[HSE06+D3(BJ)] S_O defect near the amorphous HfO2/1L WS2 interface, site in the amorphous HfO2 film, 3.0 Å off interface 1, CN = 3 (Hf) (remark: one site in one model; one charge is only metastable; includes a wider rearrangement of the stack; this method missed its lab check): E(+1/0) − Ev, 1L-WS2 = -0.23 eV, E_CBM(monolayer WS2) − ε(+1/0) = 2.30 eV, trap energy ET − EV for the +1/0 transition, with respect to the a-HfO2 valence band = 1.05 eV, thermodynamic transition level (+1/0), energy below the conduction band minimum of amorphous HfO2 = 4.50 eV